First-principles data

Within PBE, a Ga atom occupying a Sn lattice site in trigonal SnGe2Se2Te (#156) (substitution level 1/4) is found to have a substitutional energy of 0.15 eV.
orthorhombic Ni2Ge (#62) was studied in PBEsol, where its mean density of states in a window of roughly ±0.4 eV centred on EF equals 0.501 states/eV per atom.
Within r2SCAN, As substituting for S in Cd3S2Se (I4/mmm) (25% As) is found to have a mean density of states in a window of roughly ±0.4 eV centred on EF of 0.292 states/eV per atom.
Within r²SCAN+D4, a thin (001)-oriented layer of SrH2 (ca. 14 Å thick, outermost hydrogen exchanged for bromine) is found to have an EA of 2.44 eV.
The (0001) surface of GdH3O3 (P63/m) (9.1 Å film) was studied in PBE, where its surface energy equals 0.53 J m⁻².
Within PBE+D3, rhombohedral InGaAl2O6 (#146) is found to have a me* of 0.30 m_0.
The (11-20) surface of hexagonal TaNbN2 (#187) (8.8 Å slab) was studied in LDA, where its mean density of states in a window of roughly ±0.2 eV centred on EF equals 0.487 states/eV per atom.
Within revPBE, Al substituting for Si (6-fold site) in Ge3Si3N8 (Imm2) (1 in 6) (remark: doubtful: the moment doesn't fit the electron count, so bands are partly filled on this k-mesh) is found to have a total spin magnetic moment of the cell of 0.812 μB and a largest local spin magnetic moment μ_spin of 0.033 μB.